Q: What does r2SCAN+rVV10 give for the reaction Ru(chd)(CO)3 → C9H7O3Ru* + H* (by C-H scission; Ru(chd)(CO)3 = tricarbonyl(1,3-cyclohexadiene)ruthenium) at a full inhibitor layer of acetic acid (bound by AcOH → C2H3O2* + ½ H2; 7.6 per nm²), less one molecule per cell, on clean ruthenium (0001) surface (surface cell area 1.57 nm²)?
A: The Bader charge of the reacting C atom at the transition state is -0.02 e and the Bader charge of the reacting H atom at the transition state is -0.14 e.

Q: What does r2SCAN+rVV10 give for the reaction [C2H2O2]H* + RuO4 → [C2H2O2]ORuO2(OH)* at a full inhibitor layer of acetic acid (bound by AcOH + OH* → C2H3O2* + H2O; 0.7 per nm²) on SiOCH model surface of methylated a-SiO₂ (2.8 Si-CH₃/nm², 1.4 OH/nm²) (surface cell area 1.45 nm²) (remark: one patch of a glass that a learned potential made; the slab may have a lower form)?
A: The Bader charge of the reacting C atom at the transition state is -0.09 e and the Bader charge of the reacting H atom at the transition state is 0.47 e.

Task: estimate the r2SCAN+rVV10 result for the reaction SiH3* → SiH2* + H* (decomposition of an adsorbed fragment; the group's H moves to a surface C atom that is bonded to its site) at two bonded surface atoms (Si-SiH3 and bare C) on otherwise H-covered 4H-SiC(112̄0) (1.07 nm² supercell).
Answer: Bader charge of the reacting C atom at the transition state -2.29 e, Bader charge of the reacting Si atom at the transition state 1.53 e and Bader charge of the reacting H atom at the transition state -0.28 e